crystal	symmetry	system	theory	remark	result
ditungsten carbide	P-31m	gallium diffusion by exchange with a vacancy, W sublattice, paired with V_W, rich limits at the elemental references or the onset of spontaneous vacancy formation, other compounds not considered	PBEsol on r2SCAN geometries	the same calculation in r2SCAN missed its lab check; diffusion in real samples may be far faster	activation energy of diffusion with equilibrium vacancies, W-rich 4.32 eV; activation energy of diffusion with equilibrium vacancies, C-rich 4.22 eV
reconstructed bare m-HfO2 (001), with O swapped for 2 Cl at 5.7 nm⁻²	-	recoil ejection of HfCl from the surface, outward normal kick, whole HfCl moiety, anchored by 2 Hf-O and 3 Hf-Cl bonds, Hf 2.26 Å below the highest atom, 1.06 nm² cell, 0 K	r2SCAN molecular dynamics	not checked against measurements	est. post-escape outward K.E. of HfCl2O (recoil energy 10.79 eV) 0.08 eV; est. post-escape outward K.E. of HfCl2O (recoil energy 11.57 eV) 0.60 eV; est. post-escape outward K.E. of HfCl2O (recoil energy 12.98 eV) 1.48 eV; est. post-escape outward K.E. of HfCl2O (recoil energy 16.76 eV) 4.27 eV; est. post-escape outward K.E. of HfCl2O (recoil energy 24.96 eV) 8.68 eV
the reaction 28/5 CuAl(s) + [CuCl]4(g) → 16/15 Cu9Al4(s) + 2/3 [AlCl3]2(g)	-	-	optB88-vdW//rev-vdW-DF2	this method missed its lab check, putting depositions too far uphill	reaction energy (electronic) -5.82 eV; ΔG_rxn (200 °C, each gas at 1 bar) -5.38 eV; ΔG_rxn (300 °C, each gas at 1 bar) -5.29 eV; ΔG_rxn (400 °C, each gas at 1 bar) -5.21 eV
GeO2/Ge(001)	-	Ge atom (bonded to 4 Ge at 2.45 to 2.78 Å; 4.4 Å from the defect's centre; 5.2 Å into the Ge from the interface) at interstitial H (charge -1; 7.8 Å into the Ge from the interface) in a stack	PBEsol ΔSCF on HSE06 geometries	atoms' shifts narrowly missed their lab check; one small model of the interface	XPS binding-energy shift of Ge 2p from the same atom's defect-free value -0.67 eV; Ge 2p core-level shift in the initial-state approximation, with respect to the same atom in the absence of the defect -0.63 eV; Ge 2p chemical shift due to final-state effects, relative to the same atom in the defect-free system -0.04 eV
α-cristobalite SiO2(101) surface with a coverage of 4.9 F/nm²	-	etch step (*O)3SiF + H(g) → (*O)2SiF• + *OH (H• breaking the Si-O back bond, from the O side), 1.63 nm² surface cell	HSE06-D3(BJ)//r2SCAN+rVV10 with a CCSD(T) cluster correction	not checked against measurements	ΔE_ads prior to reaction (< 0 when bound) -0.02 eV; reaction energy ΔE_r (product relative to isolated reactants) 1.28 eV
tetragonal STO	I4/mcm	Mn_Ti center, charge 0, spin 3/2, about C1 symmetry, nucleus: Mn with 6 O at 1.86 to 1.96 Å, part of the defect and with the most spin	r2SCAN on HSE06 geometries	transition-metal guests' couplings missed their lab check; some of the distortion may be the host's own; its structure isn't quite that of the measured centre; the orbital term is left out, and may be large	⁵⁵Mn isotropic hyperfine coupling constant -109 MHz; ⁵⁵Mn anisotropic hyperfine coupling b (A∥ = a + 2b) 0.76 MHz
ordered Hf0.5Zr0.5O2	Pc	Ti_Hf center, overall spin moment 1 μB when the defect charge is +1, 0 μB when it is 0	HSE06 hybrid DFT	the same atoms are lower as another defect; from an extrapolated curve; such values missed their lab check	relaxation energy in charge state +1, from the equilibrium geometry of charge state 0 1.09 eV; Huang–Rhys S of the final charge state +1 after a vertical transition at the geometry of charge state 0 30
intact Si-O bond near the interface of HfO2/SiO2 on Si-strained Si0.75Ge0.25(001)	-	0.5 Å into the amorphous SiO2 from interface 1, the upper (001) face of Si0.75Ge0.25 against SiO2, total charge 0, reaction: Si-O + HCl → Si-Cl + H-O	r2SCAN+rVV10	one path at one site in one model; not checked against measurements	forward energy barrier 0.71 eV; activation energy of the reverse reaction 0.66 eV; total-energy change from initial to final state 0.04 eV